{"compound": "Zn4HgSeTe4", "space_group": "P1", "system": "+0.8% biaxial strain in the (001) plane", "method": "HSE06", "first-shell Te bond distance (max.) [Å]": 2.829, "ε⊥ (normal to the (001) plane) [%]": -0.743}
{"compound": "MgCdZnHgTe4", "space_group": "Pmm2", "system": "+1% uniaxial strain along [010]", "method": "r2SCAN", "first-shell Te bond distance (max.) [Å]": 2.837, "average transverse strain [%]": -0.336}
{"compound": "Cu3AsTe4", "space_group": "Pmn21", "system": "+0.75% biaxial strain in the (001) plane", "method": "r2SCAN", "first-shell Te bond distance (max.) [Å]": 2.705, "ε⊥ (normal to the (001) plane) [%]": -0.476}
{"compound": "InGaAlTe3", "space_group": "Cm", "system": "+0.8% biaxial strain in the (001) plane", "method": "HSE06+D3", "first-shell Te bond distance (max.) [Å]": 2.850, "ε⊥ (normal to the (001) plane) [%]": -0.260}